Task: estimate the ωB97X-D3(BJ) result for the gas-phase reaction TiI4 + N2H4 → Ti(NH2NH)I3 + HI.
Answer: Ti-N distance (new bond in the first product) 1.83 Å, Ti-N Mayer bond order (new bond in the first product) 1.54, Hirshfeld charge on the Ti in the first product 0.26 e, H-I distance (new bond in the second product) 1.61 Å and H-I Mayer bond order (new bond in the second product) 0.99